formula	space group	functional	bulk modulus [GPa]
YMo$_2$Fe$_5$Co$_5$	P$\bar{1}$	r²SCAN	156
In$_{27}$BiP$_{26}$	F$\bar{4}$3m	r²SCAN+rVV10	69
V4Ni5	I4/mmm	r²SCAN	199
CuCdInSe$_3$	I$\bar{4}$2d	r²SCAN+rVV10	61
CaC$_2$O$_4$	Pmna	r²SCAN	52
Au5ZnGa	Cmcm	r²SCAN	128
Ba$_3$Bi$_2$Se$_6$	C2/m	r²SCAN+rVV10	42
YSeF	P2$_1$/m	r²SCAN+rVV10	76